Calculated properties

Crystal, Symmetry, System, Method, Remark, ⁹¹Zr Fermi contact term A_iso [MHz]
monoclinic ZrO2, -, "Ni substitutional on Zr (NiZr), charge -2, spin 1, about C1 symmetry, nucleus: Zr with 7 O at 1.97 to 2.33 Å, 3.8 Å from the atom with the most spin", HSE, hardly checked against measurements for such a metal; the isotropic part is numerically unsure by about 3 MHz; the isotropic part lacks core polarization, -4.41
ordered Hf0.5Zr0.5O2, Pc, "W–Y complex (WHf–YHf), polar orthorhombic phase, Hf and Zr in alternate (001) planes, charge 0, spin 1/2, about C1 symmetry, nucleus: Zr with 7 O at 2.03 to 2.27 Å, 3.49 Å from the atom with the most spin", PBEsol on HSE06 geometries, hardly checked against measurements for such a metal; the isotropic part is numerically unsure by about 3 MHz; the isotropic part lacks core polarization, -9.47